Formula; Space group; System; Theory; Remark; Result; observed
chromium disulfide; P4₂/mnm; -; r²SCAN+rVV10; -; atomic volume 17.6 Å^3/atom; -
CaNi₃Zn₂; P6/mmm; -; DFT (r2SCAN); -; bulk resistivity at room temperature 11.0 uOhm cm; -
Tc₂H; P3̄1m; -; DFT-LDA; -; "absorption length at 30.4 nm (TDDFT) 13.9 nm; absorption length at 58.4 nm (TDDFT) 4.5 nm; R(30.4 nm) from TDDFT 0.81 %; R(58.4 nm) from TDDFT 34.7 %"; -
KCO₂(NO₃); Pm; -; DFT (r2SCAN); -; formation energy from the elements -1.14 eV atom⁻¹; -
RbLaS₂; R3̄m; -; hybrid DFT (HSE06); -; calculated minimum direct energy gap 3.74 eV; -
Ba₂AsCl; P6₃/mmc; -; a fit to the RPA's screening (on r²SCAN's bands); -; inverse screening length 1.15 Å⁻¹; -
Li₅BCH₂; P6̄m2; -; r²SCAN, from the Fermi surface; -; mean plasma energy ħω_p 4.01 eV; -
LiBeVO₄; Cmcm; -; DFT (r2SCAN); -; formation energy from the elements -2.56 eV atom⁻¹; -
SrNiSb; P6̄m2; compare: mixture; DFT-LDA; -; "V_LDA 23.64 Å^3/atom; energy of formation ΔE_f (DFT-LDA) -0.676 eV atom⁻¹"; -
Pa₃Ir₃Sb₄; I4̄3d; -; r²SCAN+rVV10; -; formation energy from the elements -0.89 eV atom⁻¹; -
BaSrBiSb₂; Imm2; -; anisotropic Eliashberg theory in PBEsol; -; superconducting transition temperature from anisotropic Eliashberg theory 5.5 K; -
Mg₂SiTe₄; Pnma; -; DFT (r2SCAN); without LO-TO splitting; highest phonon wavenumber at q = 0 (without LO–TO splitting) 389 cm^-1; -
rubidium azide; P4/mmm; -; r²SCAN+rVV10; -; "crystal density 2.80 g cm⁻³; cohesive energy per atom 4.02 eV atom⁻¹"; RbN3 (tetragonal, I4/mcm): density = 2.79 g/cm³ (298 K)
RbZn₄N₃; R3̄m; -; DFT (r2SCAN); -; "crystal density 5.93 g cm⁻³; cohesive energy per atom 2.64 eV atom⁻¹; density of states at the Fermi level 0.002 per eV per atom"; -
tungsten sulfoselenide; P3̄m1; -; HSE06 with spin-orbit coupling where it matters; -; m_e* 0.55 m₀; -
tribarium silicate; I4/mcm; -; r²SCAN+rVV10; -; magnetization M 0.00 μB/atom; -
Ac2MgO4; I4/mmm; -; hybrid DFT (HSE06); -; formation energy from the elements -3.21 eV atom⁻¹; -
iron mononitride; F4̄3m; -; hybrid DFT (HSE06); -; "calculated minimum direct energy gap 2.44 eV; crystal density 5.11 g cm⁻³"; -
SnF₃; R3̄; -; hybrid DFT (HSE06); -; calculated minimum direct energy gap 4.75 eV; -
ThRuSb; P6̄2m; -; DFT (r2SCAN); -; magnetization M 0.00 μB/atom; -
anatase titanium dioxide; I4₁/amd; -; DFT (r2SCAN); -; calculated minimum direct energy gap 2.87 eV; smallest direct gap = 3.5 eV (anatase)
sodium tellurite; P2₁/c; -; r²SCAN+rVV10; -; "max(⟨m_e*⟩, ⟨m_h*⟩) 1.19 m₀; mean effective mass ratio max(m_e*, m_h*)/min(m_e*, m_h*) 1.02"; -
ZrPtSn; Pnma; element: Sn; PBEsol, harmonic; -; "lowest zone-centre optic phonon wavenumber calculated with PBEsol (negative when imaginary) 45 cm^-1; highest Γ-point phonon frequency without LO-TO splitting (PBEsol) 225 cm^-1; minimum phonon wavenumber over wave vectors that double the unit cell (DFT-PBEsol, negative when imaginary) 36 cm^-1; GGA-PBEsol frequency of the leading phonon instability (negative, 0 if absent) 0 cm^-1; highest phonon frequency calculated with PBEsol 229 cm^-1; mean vibrational frequency calculated with the PBEsol functional 137 cm^-1"; -
ScHf2N; P63/mmc; -; DFT (r2SCAN); -; formation energy from the elements -0.94 eV atom⁻¹; -